Computed values

Al5As7In2 (#160), Zn incorporated on the In sublattice (site 1 of 2), 1 in every 6 substituted by LDA (remark: doubtful: it includes the strain energy of another functional's geometry) → substitutional energy 0.34 eV
Hf2Ir9Sc (#123) by LDA → DOS within ~0.4 eV of EF 0.861 states/eV per atom
GaHf2Sb2Zr4 (#38) by optB86b-vdW (remark: doubtful: it includes the strain energy of another functional's geometry) → E_form -0.63 eV/atom
GaIn3PSb3 (#160), Se incorporated on the P sublattice, 1 in every 4 substituted by mBEEF → DOS within ~0.4 eV of EF 0.120 states/eV per atom
La2MgY (#12), Sn incorporated on the Mg sublattice, 1 in every 8 substituted by v2-sregTM → DOS within ~0.4 eV of EF 1.237 states/eV per atom
SrZnGa2 (Cmcm), (001) surface, 10.1 Å film by optPBE-vdW → DOS within ~0.2 eV of EF 0.712 states/eV per atom
(100)-oriented Al3CePd surface (#107), d_slab = 8.5 Å by r2SCAN → DOS within ~0.2 eV of EF 1.668 states/eV per atom
AgCr2S4 (#141), neutral S-on-Cr antisite, 28-atom supercell by HSE06 → net spin magnetic moment per cell 18.27 μB, largest atomic spin magnetic moment 3.014 μB
LaRuZn, (10-10) film, about 12 Å thick (on the ordered crystal's own axes), with Y for the outermost La by PBEsol → mean nearest-neighbour (NN) spacing 2.660 Å, thickness between the outermost atoms 10.60 Å, nearest-neighbour separation between a substitutional atom and the host film 2.668 Å
Sr4Ag3AuBi4 (P-43m) by BLYP → E_mix (ref. SrAuBi and SrAgBi, both F-43m) 0.848 meV atom⁻¹
Y5Ir4Ni (P4/mmm), (110) surface, 7.1 Å film by HISS → computed VBM–CBM gap 0.00 eV
Ba3Si6Sr (#38) by r2SCAN → E_form -0.46 eV/atom
Y3AsTe2 (P-3m1), neutral Te vacancy, 54-atom cell, from the pure elements by HSE06 (remark: doubtful: it includes the strain energy of another functional's geometry) → formation energy E_f 3.65 eV
GePd2 (#157), Bi incorporated on the Pd sublattice (11-fold site), 1 in every 18 substituted by HSE06 → substitutional energy 2.31 eV
BMoNb (#11) by r2SCAN → cell parameter a 3.254 Å, length of lattice vector b 3.170 Å, unit-cell parameter c 7.662 Å, calculated density 8.583 g/cm³, mean nearest-neighbour (NN) spacing 2.263 Å, average distance d_avg from Mo to the 9 nearest atoms 2.746 Å
AlF4Na (#63) by r2SCAN → computed VBM–CBM gap 7.76 eV